* SiOCH, modeled as methylated amorphous SiO2 with 2.8 Si-CH3 and 1.4 OH per nm², (3-aminopropyl)triethoxysilane adsorbed, in-plane cell area 1.45 nm²: r²SCAN+rVV10 (remark: one patch of a glass that a learned potential made; the slab may have a lower form) supercell dipole moment change due to adsorption, positive when the positive end points to the vacuum 0.58 e Å, adsorption-energy ZPE correction 0.12 eV, ΔS_ads^harm at 250 °C, 1 bar -247 J/(mol K)
* amorphous Al2O3 with 7.2 OH per nm², 1,2-ethanedithiol adsorbed, 1.11 nm² cell: r²SCAN+rVV10 (remark: one patch of a glass that a learned potential made; the slab has a lower form) supercell dipole moment change due to adsorption, positive when the positive end points to the vacuum 0.15 e Å, adsorption-energy ZPE correction 0.06 eV, ΔS_ads^harm at 250 °C, 1 bar -189 J/(mol K)
* TiN(111) ending in a complete oxygen layer at the would-be nitrogen sites, with every third O atom bonded to H, acetic acid adsorbed, in-plane cell area 0.93 nm²: r²SCAN+rVV10 supercell dipole moment change due to adsorption, positive when the positive end points to the vacuum -0.01 e Å, change in work function upon adsorption 0.02 eV, adsorption-energy ZPE correction 0.02 eV, ΔS_ads^harm at 250 °C, 1 bar -171 J/(mol K)
* a-HfO2 (6.7 OH/nm²), hexafluoroacetylacetone (enol) adsorbed, in-plane cell area 1.19 nm²: r²SCAN+rVV10 (remark: one patch of a glass that a learned potential made) supercell dipole moment change due to adsorption, positive when the positive end points to the vacuum 0.11 e Å, adsorption-energy ZPE correction 0.03 eV, ΔS_ads^harm at 250 °C, 1 bar -193 J/(mol K)
* bare Mo(110) surface, dicarbonyl(methylcyclopentadienyl)(nitrosyl)molybdenum adsorbed, in-plane cell area 1.12 nm²: r²SCAN+rVV10 (remark: the adsorbed molecule has a nearly broken bond) supercell dipole moment change due to adsorption, positive when the positive end points to the vacuum 0.53 e Å, change in work function upon adsorption -0.90 eV, adsorption-energy ZPE correction -0.07 eV, ΔS_ads^harm at 250 °C, 1 bar -259 J/(mol K)
* bare W(110) surface, (2,4-dimethylpentadienyl)(ethylcyclopentadienyl)ruthenium adsorbed, in-plane cell area 1.13 nm²: r²SCAN+rVV10 (remark: crowded by its periodic images; the adsorbed molecule has a nearly broken bond) supercell dipole moment change due to adsorption, positive when the positive end points to the vacuum 1.04 e Å, change in work function upon adsorption -1.68 eV, adsorption-energy ZPE correction -0.25 eV, ΔS_ads^harm at 250 °C, 1 bar -232 J/(mol K)
* a-Si3N4 with 4.3 NH2/nm² and 4.3 NH/nm², pivalic acid adsorbed, in-plane cell area 1.16 nm²: r²SCAN+rVV10 (remark: one patch of a glass that a learned potential made; the slab has a lower form) supercell dipole moment change due to adsorption, positive when the positive end points to the vacuum -0.13 e Å, adsorption-energy ZPE correction 0.02 eV, ΔS_ads^harm at 250 °C, 1 bar -186 J/(mol K)
* bare Ru(0001) surface, trimethylamine adsorbed, in-plane cell area 1.01 nm²: r²SCAN+rVV10 supercell dipole moment change due to adsorption, positive when the positive end points to the vacuum 0.68 e Å, change in work function upon adsorption -1.23 eV, adsorption-energy ZPE correction 0.04 eV, ΔS_ads^harm at 250 °C, 1 bar -167 J/(mol K)
* bare Cu(111), tetrakis(dimethylamido)zirconium adsorbed, 0.88 nm² cell: r²SCAN+rVV10 (remark: crowded by its periodic images) supercell dipole moment change due to adsorption, positive when the positive end points to the vacuum 0.76 e Å, change in work function upon adsorption -1.56 eV, adsorption-energy ZPE correction 0.06 eV, ΔS_ads^harm at 250 °C, 1 bar -280 J/(mol K)
* (110) face of silicon in which every outermost atom carries one hydrogen atom, PH3 adsorbed, in-plane cell area 1.25 nm²: r²SCAN+rVV10 supercell dipole moment change due to adsorption, positive when the positive end points to the vacuum 0.08 e Å, adsorption-energy ZPE correction 0.02 eV, ΔS_ads^harm at 250 °C, 1 bar -96 J/(mol K)